r2SCAN meta-GGA run on Ra2RuH6 (space group Fm-3m) finished: enthalpy of formation = -0.59 eV per atom
GGA-PBE run on CoTaGe (space group Pnma) finished: magnetization M = 0.00 μB per atom